DFT results

r2SCAN meta-GGA gives BaCrH8 (I-4m2, No. 119) a formation energy of 0.0 eV/atom. r2SCAN meta-GGA gives SrNi2O4Br (P21/m, No. 11) a formation energy of -1.6 eV/atom.